When a Ga vacancy with added H near the interface of amorphous Al2O3 on amorphous InGa3Zn2O8 (2.2 Å into the amorphous InGa3Zn2O8 from interface 1) is calculated with TASK (remark: one site in one model; the glass itself may hold the carrier; the defect moves or rebonds away from this site; includes a wider rearrangement of the stack; the same calculation in HSE06 missed its lab check), the thermodynamic transition level ε(0/-2) relative to the valence band maximum of amorphous InGa3Zn2O8 is 0.39 eV. When interstitial hydrogen near the interface between amorphous HfO2 and the underlying amorphous InGa3Zn2O8 (within amorphous HfO2, 6.0 Å off interface 2, attached to 1 O in charge state q = +1, to 2 Hf in charge state q = -1) is calculated with HISS (remark: one site in one model; a metastable level in HSE06; the same calculation in HSE06 missed its lab check), the thermodynamic transition level ε(0/-1) relative to the valence band maximum of amorphous InGa3Zn2O8 is 2.19 eV.